[DFT-HSE06] hexagonal lanthanum sesquioxide [P-3m1], vanadium-on-La substitution (remark: this method missed its lab check on levels): emission width at 300 K (electron capture at charge +2) = 0.85 eV
[a collision-limit estimate on r2SCAN-D4//PBE0-D3(BJ)] gas-phase reaction Si(nPr)4 → Si(nPr)3 + nPr (remark: not checked against measurements): log10 of an upper bound on the high-pressure rate constant in s⁻¹ (200 °C) = -15.9, log10 of an upper bound on the high-pressure rate constant in s⁻¹ (300 °C) = -9.4, log10 of an upper bound on the high-pressure rate constant in s⁻¹ (400 °C) = -4.8
[HSE06 ΔSCF on r2SCAN geometries] non-crystalline In-Zn oxide of metal composition In:Zn = 1:1, O atom (neighbours Zn at 1.98 Å (which has 4 O), Zn at 2.00 Å (4 O), Zn at 2.06 Å (4 O), In at 2.17 Å (5 O); 2.73 Å from the defect) at an O vacancy (charge 0; the missing O was bonded to 3 In; nearest metals In at 1.8 Å, In at 1.9 Å, In at 2.7 Å, Zn at 3.0 Å and Zn at 3.3 Å) (remark: not checked against measurements; a learned potential made the glass): core-level O 1s binding-energy shift (relative to its element's mean in the defect-free film) = 0.24 eV
[r2SCAN-D4//ωB97X-D3(BJ)] gaseous MoO2(NEt2)⁻, singlet, anion of: (diethylamido)dioxomolybdenum: electronic energy of the triplet relative to the singlet = 0.30 eV
[LAK on r2SCAN geometries] GaAs (F-43m) with Cd replacing 1.56% of the Ga atoms (3.4×10²⁰ cm⁻³), periodic neutral impurities, r2SCAN lattice of the undoped host, spin-orbit coupling neglected (remark: not checked against measurements): number of free holes per dopant = 1
[r2SCAN+rVV10] Si(110) with a single hydrogen atom chemisorbed on each first-layer silicon atom, etch step (*Si)(*SiH)2SiH + HF(g) + H2O(g) → (*Si)(*SiH)SiHF + *SiH2 + H2O(g) (HF breaking the Si-Si chain bond, with H2O as the proton's relay), computational cell spanning 1.25 nm² in the surface plane: Si-F distance at the transition state (a bond that the reaction forms) = 1.76 Å, O-H distance at the transition state (a bond that the reaction forms) = 0.99 Å, Si-H distance at the transition state (a bond that the reaction forms) = 1.79 Å, F-H distance at the transition state (a bond that the reaction breaks) = 1.68 Å, O-H distance at the transition state (a bond that the reaction breaks) = 1.41 Å, Si-Si distance at the transition state (a bond that the reaction breaks) = 2.53 Å
[HSE06 on r2SCAN geometries] glassy InGaZnO4, Zn atom (neighbours O at 1.94, 1.96 and 2.07 Å; H at 1.62 Å; nearest metal Ga at 2.85 Å; 1.62 Å from the defect) at interstitial H (charge -1; as H on metal; nearest metals Zn at 1.6 Å, Ga at 1.8 Å, Ga at 2.7 Å, In at 3.1 Å and Ga at 3.3 Å) (remark: such values missed their lab check; a learned potential made the glass; usually not the lowest form at this charge): quadrupole coupling C_Q of ⁶⁷Zn = 21.3 MHz, field-gradient asymmetry η = 0.16
[r2SCAN+rVV10] Br-covered Cu(111) at a coverage of 13.7 Br atoms/nm², starting from the clean surface, removal of one surface atom as CuBr(g), simulation cell with a 0.66 nm² cross-section parallel to the surface (remark: not checked against measurements; a rebuilt layer, which a real surface needn't reach; an upper bound): removal energy (at the easiest site found, with any ligands taken from the surface) = 3.23 eV
[optB88-vdW//rev-vdW-DF2] AlClI3 adsorbate on γ-phase TiAl(110) with Al termination (remark: the same calculation in rev-vdW-DF2 missed its lab check; a bond is so stretched that an adsorbate may be little more than its pieces): formation energy (against Al(s), HCl(g), HI(g) and H2(g)) = -6.11 eV
[PBE0-D3(BJ) on r2SCAN+rVV10 geometries] organosilicate glass (SiCOH) with CH2 as a quarter of its bridges (modelled as Si32C16O48H32), reaction Si-O + NH3 → Si-NH2 + H-O of one molecule with one Si-O bond, at one 1.62 Å bond picked for a low transition state, with the attacked Si bonded to 4 O, and the leaving O to 2 Si at an angle of 135° to the bond (remark: the glass is a bond-switching model): calculated gap of the cell at Γ (before the molecule comes) = 7.01 eV, calculated gap of the cell at Γ (with the molecule beside it, before it reacts) = 7.01 eV, calculated gap of the cell at Γ (at the transition state) = 7.04 eV, calculated gap of the cell at Γ (in the product) = 7.08 eV
[DD-PBE0] oxygen vacancy (V_O) in amorphous indium gallium zinc oxide with In:Ga:Zn = 1:3:2 (remark: a learned potential made the glass; not checked against measurements): standard deviation over samples of the long-range migration barrier from the deepest site (charge +2) = 0.21 eV
[HSE06-D3(BJ)//r2SCAN+rVV10 with a ωB97M-V cluster correction] H-terminated Si(001)-(2×1), reaction GaCH3(g) + H* → GaH(CH3)* (insertion in a surface bond) at a surface Ge atom next to Si, calculated in a cell of 2.36 square nanometers (remark: not checked against measurements): activation barrier (from the adsorbed state) = 1.20 eV, transition-state energy (relative to the separated reactants) = 0.72 eV, reverse barrier = 1.96 eV
[ωB97M-V//ωB97X-D3(BJ)] gas-phase oxidative addition Rh(C2H4)Cp + CH3CH2I → Rh(C2H4)(C2H5)CpI (remark: this method missed its lab check on transition metals' reaction enthalpies): reaction enthalpy at 298 K = -145.8 kJ/mol, Gibbs energy of reaction at 100 °C and 1 bar = -76.7 kJ/mol, Gibbs energy of reaction at 200 °C and 1 bar = -57.9 kJ/mol, Gibbs energy of reaction at 300 °C and 1 bar = -39.3 kJ/mol, Gibbs energy of reaction at 400 °C and 1 bar = -20.9 kJ/mol
[RPBE] pseudomorphic Pt film on the bare TiC(100) surface (remark: the same calculation in r2SCAN+rVV10 missed its lab check on wetting): energy per atom to add monolayer 1 from the unstrained bulk metal (negative if it wets) = 0.22 eV, energy per atom to add monolayer 2 from the unstrained bulk metal = -0.06 eV, energy per atom to add monolayer 3 from the unstrained bulk metal = 0.17 eV, change in surface energy from the first monolayer, against the bulk metal = 0.38 J/m², binding energy per atom of the first monolayer against free atoms (positive if bound) = 4.61 eV
[r2SCAN+rVV10] Ca/Zr co-substituted wurtzite AlN with cation-site fractions of 4.17% Ca and 4.17% Zr, fully relaxed, single Al44Ca2Zr2N48 SQS (remark: not checked against measurements): lattice constant a = 3.156 Å, lattice constant c = 5.007 Å
[HSE06-D3(BJ)//r2SCAN+rVV10] hydroxylated α-quartz SiO2(0001) (9.7 geminal silanols/nm²), etch step (*O)2Si(OH)2 + H3PO4(g) → (*O)Si(OH)2(OPO(OH)2) + *OH (H3PO4 breaking the Si-O back bond), computational cell spanning 1.44 nm² in the surface plane: calculated gap of the thin slab with its surface states (before the step) = 7.64 eV, highest occupied level of the slab (before the step, relative to vacuum) = -9.30 eV, lowest unoccupied level of the slab (before the step, relative to vacuum) = -1.66 eV, calculated gap of the thin slab with its surface states (at the transition state) = 7.44 eV, calculated gap of the thin slab with its surface states (with the products adsorbed) = 7.44 eV
[CCSD(T)-corrected RPA+rSE//r2SCAN+rVV10] SiMe3(NMe2) adsorbed on amorphous Si3N4 with 4.3 NH2 and 4.3 NH per nm², molecularly adsorbed at 0.86 per nm² (remark: not checked against measurements; the cluster correction is less sure than usual; one small patch, and a learned potential made the glass; the surface is metastable, as it has a lower form): adsorption energy (negative if bound) = -0.60 eV
[r2SCAN+rVV10//rev-vdW-DF2] reaction cyclo[C(CH3)CH2CH2CHCH]* → MeCpH* + H* on Si-terminated PtSi(011) (axes b < a < c), MeCpH: 1-methylcyclopentadiene (remark: not checked against measurements): reaction energy (each species adsorbed separately) = -0.48 eV
[ωB97M-V/SMD//B3LYP-D4 with 12 explicit outer waters] [Cu(H2O)4]⁺(aq) + C3H4N2(aq) ⇌ [Cu(C3H4N2)(H2O)3]⁺(aq) + H2O, ligand, in any protonation state: pyrazole (remark: this method missed its lab check; the method's mean absolute error on like measurements is 1.8 log units): log10 of the binding constant at 25 °C = 6.8, standard Gibbs energy of reaction at 25 °C = -38.7 kJ/mol
[PBEsol + a wind-force scattering model] osmium monosilicide (OsSi) [Pm-3m], migration of a lattice Si atom into a neighboring V_Si site, jump vector (1, 0, 0) in fractional coordinates, jump length 2.94 Å (remark: the same calculation in r2SCAN missed its lab check; the scattering model may not suit this case; the calculated sign isn't robust; its sign is often wrong in transition metals): electron-wind coefficient K, the wind's effective charge times the resistivity (negative if pushed along the electron flow) (current along the jump) = -12 μΩ cm
[HSE06 (partly with r2SCAN force constants) + T-matrix and Boltzmann transport] diamond (carbon), interstitial Mg (Mg(i)), zero net charge (remark: the same calculation in r2SCAN missed its lab check; rough, as it's largely extrapolated to long waves; from a small supercell, whose images affect the defect strongly): lattice thermal conductivity at 300 K (1e21 defects/cm³) = 210 W/(m K)
[DFT-r2SCAN] an extra Rh atom in amorphous SiO2, charge +1, mean over cells (remark: a learned potential made the glass): Bader charge of Rh (at the transition state of migration) = 0.76 e, net spin moment (at the transition state of migration) = 2 μB, distance from Rh to its nearest atom (at the transition state of migration) = 2.30 Å, strain energy of the glass (at the transition state of migration) = 0.49 eV
[r2SCAN+rVV10] Au2 on S-deficient monolayer MoS2 (freestanding, one S vacancy per 16 top S sites), adsorbed without reacting with the surface (remark: this method missed its lab check; only one of the forms has an atom in the vacancy): energy of the heaped or upright form less the flat-lying form = -2.01 eV
[transition-state theory on PBE0-D3(BJ)] gas-phase reaction ZnH(NEtMe) → Zn + HNEtMe (remark: not checked against measurements): log10 of the high-pressure rate constant in s⁻¹ (200 °C) = -12.8, log10 of the high-pressure rate constant in s⁻¹ (300 °C) = -8.2, log10 of the high-pressure rate constant in s⁻¹ (400 °C) = -5.0